First-principles data

Compound, Space group, System, Functional, Remark, Result
(0001)-oriented hexagonal Ca3 Sn1 surface, P63/mmc, film 5.6 angstroms in thickness, HSE06, -, work function φ 3.15 eV
L12 Fe3Ni, -, -, MACE-MPA-0 (machine-learned potential), -, bulk modulus B 131 GPa
(11-20)-oriented rhombohedral Ta2 W3 surface, R-3m, film 9.0 angstroms in thickness, r2SCAN, -, work function φ 4.77 eV
orthorhombic La1 Pd2 Rh1 Sn3 Y2, Amm2, -, PBEsol, -, average volume per atom 21.6 Å3/atom
(100)-oriented orthorhombic Al2 Au1 Ti3 surface, Cmmm, film 5.8 angstroms in thickness, r2SCAN, -, surface formation energy 1.84 J/m²
rhombohedral Ag4 Co1 Ir3 Te8, R-3m, -, PBEsol, -, elastic stiffness coefficient c44 5.42 GPa; highest phonon frequency at q = 0 for the cell used in the calculation 254.4 cm-1; Poisson's ratio ν_H in the Hill approximation 0.391
orthorhombic palladium monosilicide, -, -, rev-vdW-DF2, -, D(E) averaged from about 0.2 eV below to about 0.2 eV above E_F 0.244 states/eV per atom
monoclinic Ag1 Au1 Te1, C2/m, -, PBEsol, -, lattice constant a 7.517 angstrom; lattice constant b 6.598 angstrom; unit-cell edge length c 5.671 angstrom
CaAl2Te4, I422, "(100) surface, 12.0 Å film", sX-LDA, -, calculated VBM–CBM gap 2.03 eV
(110)-oriented tetragonal Al1 Co2 Ir1 surface, P4/mmm, film 7.4 angstroms in thickness, r2SCAN+rVV10, doubtful, D(E) averaged from about 0.2 eV below to about 0.2 eV above E_F 0.696 states/eV per atom
(100)-oriented tetragonal N1 Ta1 W1 surface, P4/nmm, film 6.1 angstroms in thickness, r2SCAN, -, calculated VBM–CBM gap 0.00 eV
monoclinic Cu2 Ge1 O4, C2/c, "lead incorporated on the germanium sublattice (Pb_Ge), 1-in-4 replacement", r2SCAN, -, net spin magnetization integrated over the cell 0.000 Bohr magnetons; max. atomic spin moment m_s 0.679 Bohr magnetons
cubic inverse perovskite Ca3GeO, -, -, N12, -, calculated energy of the lowest unoccupied state relative to the highest occupied state 0.000 eV
rhombohedral Ag2 Cu3, R-3m, -, r2SCAN+D4, -, formation energy per atom 0.12 eV per atom
monoclinic ordered Si0.25Ge0.75S, Cm, -, rVV10, -, D(E) averaged from about 0.4 eV below to about 0.4 eV above E_F 0.082 states/eV per atom; ΔH_mix relative to SiS (Cmc21) and GeS (Cmc21) 5.087 meV/atom
(110)-oriented tetragonal Cu1 Hf1 Pd1 surface, I4mm, film 14.3 angstroms in thickness, BLYP, -, work function φ 3.59 eV